Computed values

Crystal  Symmetry  System  Functional  Remark  Result
LiAu7O4  #12  -  DFT (PBE)  -  volume 17.4 Å³ per atom
ordered HfGe0.5Si1.5  #5  -  PET-OMat-S (machine-learned potential)  without LO-TO splitting  top optical phonon 335 cm⁻¹
Fe7Co6Ni  #10  (001) in-plane biaxial strain of +1%  r2SCAN meta-GGA  -  density of states within about 0.4 eV of the Fermi level 0.518 states/eV per atom; spin polarisation near the Fermi level -48.34 %; largest spin moment on one atom 3.118 μB
Fe2CoPt  #38  +3% uniaxial deformation along [001]  DFT-LDA  -  net moment 1.86 μB per atom
yttrium triiodide  -  freestanding sheet, at the lattice parameters of SbI3  DFT (PBE)  -  ionization potential 6.59 eV
ordered Mg0.5Cd0.5S  #166  (0001) in-plane biaxial strain of +1.5%  DFT-LDA  -  hole mass (harmonic mean over directions) 0.664 m_e; energy relative to the unstrained cell 3.891 meV/atom; mean in-plane stress, positive in tension 2.221 GPa
V2CSi  #166  (0001) in-plane biaxial strain of +1.5%  DFT (PBEsol)  -  strain normal to the (0001) plane -1.185 %
ordered Mg0.5Hg0.5Br2  #115  -  LDA+SOC  -  hole mass (harmonic mean over directions) 0.898 m_e
ordered Al0.5Ga0.5P  #115  -2.25% uniaxial deformation along [110]  DFT (PBEsol)  -  energy relative to the unstrained cell 2.814 meV/atom; uniaxial stress, positive in tension -1.917 GPa
Cr2Te3  P-31c  +3% biaxial strain in the (0001) plane, other dimensions held  DFT (PBEsol)  doubtful  energy relative to the unstrained cell 15.14 meV/atom
cobalt monophosphide  #194  -  DFT (PBEsol)  -  density of states within about 0.2 eV of the Fermi level 0.541 states/eV per atom; mean Fermi velocity 5.199 10⁵ m/s
Ba2TiSnO6  P4/mmm  -1.5% biaxial strain in the (001) plane  PET-OMat-S (machine-learned potential)  -  energy relative to the unstrained cell 5.893 meV/atom; mean in-plane stress, positive in tension -4.678 GPa
TiCoAl2  Pmn21  -  PET-OMat-S (machine-learned potential)  -  shear modulus (Hill average) 42.59 GPa; Young's modulus (Hill average) 114.9 GPa
ordered Sc0.75In0.25N  #12  ε_biax = +2.25% in the (001) plane, all other strains zero  DFT (PBE)  -  mean electron mass 0.52 electron masses
Nb3AsP2  C2  +2.4% biaxial strain in the (100) plane  r2SCAN meta-GGA  doubtful: the k-mesh, or the interpolation on it, may be too coarse  shortest distance from As to its first shell of neighbours 2.588 Å
GaAl2N3  Cm  +3% uniaxial strain along [100]  DFT (PBE)  -  longest distance from Al to its first shell of neighbours 1.947 Å; mean transverse strain -0.695 %